We ran DFT (r2SCAN) on Hf$_4$C$_2$Bi (R$\bar{3}$m) and found that its stiffness matrix element C$_{11}$ is 258 GPa, its stiffness matrix element C$_{12}$ is 89.8 GPa, its stiffness matrix element C$_{13}$ is 77.2 GPa, its stiffness matrix element C$_{33}$ is 232 GPa, its stiffness matrix element C$_{44}$ is 39.5 GPa and its stiffness matrix element C$_{14}$ is 19.5 GPa.
We ran DFT (r2SCAN) on Sr$_2$FeH$_6$ (strontium iron hydride) (Fm$\bar{3}$m) and found that its stiffness matrix element C$_{11}$ is 117 GPa, its stiffness matrix element C$_{12}$ is 23.9 GPa and its stiffness matrix element C$_{44}$ is 32.4 GPa.
We ran r2SCAN+rVV10 on RbBS$_2$ (R$\bar{3}$c) and found that its stiffness matrix element C$_{11}$ is 36.1 GPa, its stiffness matrix element C$_{12}$ is 21.2 GPa, its stiffness matrix element C$_{13}$ is 12.8 GPa, its stiffness matrix element C$_{33}$ is 19.6 GPa, its stiffness matrix element C$_{44}$ is 4.0 GPa and its stiffness matrix element C$_{14}$ is -2.7 GPa.
When C7H10CoN2O11 (P-1) is calculated with r2SCAN+U+rVV10, the stiffness matrix element C$_{45}$ is 7.3 GPa, the stiffness matrix element C$_{46}$ is -4.0 GPa and the stiffness matrix element C$_{56}$ is -0.7 GPa.
We ran DFT (r2SCAN) on UVN$_2$ (uranium vanadium nitride) (Pnma) and found that its stiffness matrix element C$_{11}$ is 431 GPa, its stiffness matrix element C$_{12}$ is 113 GPa, its stiffness matrix element C$_{13}$ is 163 GPa, its stiffness matrix element C$_{22}$ is 395 GPa, its stiffness matrix element C$_{23}$ is 115 GPa and its stiffness matrix element C$_{33}$ is 350 GPa.
We ran DFT (r2SCAN) on Ta$_3$Ni$_{20}$B$_6$ (tantalum nickel boride) (Fm$\bar{3}$m) and found that its stiffness matrix element C$_{11}$ is 406 GPa, its stiffness matrix element C$_{12}$ is 194 GPa and its stiffness matrix element C$_{44}$ is 106 GPa.
When KVP$_2$S$_7$ (C2) is calculated with DFT (r2SCAN), the stiffness matrix element C$_{46}$ is 0.2 GPa.
We ran DFT (r2SCAN) on BaGe$_6$ (barium germanide) (Cmcm) and found that its stiffness matrix element C$_{11}$ is 143 GPa, its stiffness matrix element C$_{12}$ is 31.7 GPa, its stiffness matrix element C$_{13}$ is 29.6 GPa, its stiffness matrix element C$_{22}$ is 115 GPa, its stiffness matrix element C$_{23}$ is 21.0 GPa and its stiffness matrix element C$_{33}$ is 90.3 GPa.
We ran DFT (r2SCAN) on Ca$_2$Cu(PO$_4$)$_2$ (C2/m) and found that its stiffness matrix element C$_{46}$ is 5.0 GPa.
We ran r2SCAN+rVV10 on Sr2SnS3 (Immm) and found that its stiffness matrix element C$_{11}$ is 96.8 GPa, its stiffness matrix element C$_{12}$ is 18.5 GPa, its stiffness matrix element C$_{13}$ is 51.6 GPa, its stiffness matrix element C$_{22}$ is 133 GPa, its stiffness matrix element C$_{23}$ is 19.0 GPa and its stiffness matrix element C$_{33}$ is 98.6 GPa.
We ran r2SCAN+rVV10 on CrTa$_2$Te$_2$Se$_4$ (Pc) and found that its stiffness matrix element C$_{44}$ is 39.8 GPa, its stiffness matrix element C$_{55}$ is 10.2 GPa, its stiffness matrix element C$_{66}$ is 9.7 GPa, its stiffness matrix element C$_{15}$ is 1.6 GPa, its stiffness matrix element C$_{25}$ is -3.1 GPa and its stiffness matrix element C$_{35}$ is -11.0 GPa.
When ScMn$_2$B$_2$ (scandium manganese boride) (I4/mmm) is calculated with DFT (r2SCAN), the stiffness matrix element C$_{11}$ is 238 GPa, the stiffness matrix element C$_{12}$ is 117 GPa, the stiffness matrix element C$_{13}$ is 51.6 GPa, the stiffness matrix element C$_{33}$ is 390 GPa, the stiffness matrix element C$_{44}$ is 149 GPa and the stiffness matrix element C$_{66}$ is 131 GPa.
When Ca$_3$LaP$_2$N (Immm) is calculated with DFT (r2SCAN), the stiffness matrix element C$_{11}$ is 140 GPa, the stiffness matrix element C$_{12}$ is 20.2 GPa, the stiffness matrix element C$_{13}$ is 34.8 GPa, the stiffness matrix element C$_{22}$ is 145 GPa, the stiffness matrix element C$_{23}$ is 36.1 GPa and the stiffness matrix element C$_{33}$ is 130 GPa.
We ran DFT (r2SCAN) on fluorite-type PtSn$_2$ (Fm$\bar{3}$m) and found that its stiffness matrix element C$_{11}$ is 150 GPa, its stiffness matrix element C$_{12}$ is 84.1 GPa and its stiffness matrix element C$_{44}$ is 25.8 GPa.
When Sc$_4$NbRu$_5$ intermetallic (P4/mmm) is calculated with DFT (r2SCAN), the stiffness matrix element C$_{11}$ is 324 GPa, the stiffness matrix element C$_{12}$ is 99.0 GPa, the stiffness matrix element C$_{13}$ is 97.2 GPa, the stiffness matrix element C$_{33}$ is 292 GPa, the stiffness matrix element C$_{44}$ is 57.5 GPa and the stiffness matrix element C$_{66}$ is 60.2 GPa.
We ran DFT (r2SCAN) on Sr4AgGa3 (Pmm2) and found that its stiffness matrix element C$_{11}$ is 62.3 GPa, its stiffness matrix element C$_{12}$ is 22.1 GPa, its stiffness matrix element C$_{13}$ is 19.3 GPa, its stiffness matrix element C$_{22}$ is 42.6 GPa, its stiffness matrix element C$_{23}$ is 28.2 GPa and its stiffness matrix element C$_{33}$ is 39.0 GPa.